{"compound": "Ru in place of one Si atom in the top plane of the Ru/Si-terminated CsCl-type RuSi(110) surface", "method": "rev-vdW-DF2", "height of Ru above the clean surface's top atoms [Å]": 0.07, "displacement of Ru from the lattice site [Å]": 0.07, "distance from Ru to the nearest Si [Å]": 2.63, "distance from Ru to the nearest Ru [Å]": 2.65, "Bader charge of Ru [e]": -0.06, "largest displacement of a host atom [Å]": 0.31}
{"compound": "gaseous HfCp(NMe2)", "system": "name: (cyclopentadienyl)(dimethylamido)hafnium", "method": "binary-encounter-Bethe (BEB) theory on Hartree-Fock orbitals with an ωB97M-V threshold", "remark": "not checked against measurements; Hartree-Fock's electronic state may differ from DFT's; spin-contaminated", "electron-impact ionization rate coefficient (Maxwellian electrons, kT = 2 eV) [m³/s]": 2.8e-15, "electron-impact ionization rate coefficient (Maxwellian electrons, kT = 3 eV) [m³/s]": 1.3e-14, "electron-impact ionization rate coefficient (Maxwellian electrons, kT = 5 eV) [m³/s]": 5.3e-14, "electron-impact ionization rate coefficient (Maxwellian electrons, kT = 10 eV) [m³/s]": 2.1e-13}
{"compound": "amorphous InGaZnO_x (In/Ga/Zn molar ratio 2/2/1)", "system": "O atom (bonded to 2 In, 1 Ga and 1 Zn; 3.23 Å from the defect) at interstitial H (charge -1; as a hydroxyl; nearest metals In at 2.5 Å, In at 2.7 Å, Ga at 2.8 Å, In at 2.8 Å and In at 2.9 Å)", "method": "HSE06 on r2SCAN geometries", "remark": "such values missed their lab check; a learned potential made the glass; metals trap two of the electrons, and in HSE06 such forms are almost never as stable as charge +1", "quadrupole coupling C_Q of ¹⁷O [MHz]": 2.58}
{"compound": "aqueous [PtCl2(OH)3(H2O)]⁻", "system": "octahedral, singlet", "method": "B3LYP-D4/C-PCM with no outer waters", "highest harmonic wavenumber [cm-1]": 3758}